{"formula": "francium cesium gold fluoride Fr2CsAuF6", "sg": "Fm-3m", "xc": "LAK", "mean density of states in a window of roughly ±0.2 eV centred on EF [states/eV per atom]": 0.964}
{"formula": "Rb2MoF4Br2", "sg": "I4/mmm", "xc": "GGA-PBEsol", "net magnetization [μB/atom]": 0.22}
{"formula": "BN", "sg": "F-43m", "case": "uniaxial strain ε = -0.5% along [111]", "xc": "PET-OMat-S+D3(BJ) (machine-learned potential)", "lattice thermal conductivity at 300 K, averaged over x, y and z [W m-1 K-1]": 824.7, "lattice thermal conductivity perpendicular to the c axis at 300 K [W m-1 K-1]": 810.8, "lattice thermal conductivity κL along c at 300 K [W m-1 K-1]": 852.3, "average κL at 300 K (isotopically pure) [W m-1 K-1]": 1685, "measured": "unstrained BN (cubic, F-43m): thermal conductivity 749 W/(m K) (300 K); unstrained BN (zinc blende, F-43m): thermal conductivity 7.4 W/(cm K) (300 K, highest experimentally achieved); unstrained BN (zincblende, F-43m): thermal conductivity 7.6 W/(cm K) (298 K)"}
{"formula": "CsK3Au2BiSb", "sg": "Pm", "xc": "GGA-PBEsol", "transverse elastic wave velocity in the polycrystal [km/s]": 1.104, "elastic Debye temperature θD [K]": 111.9}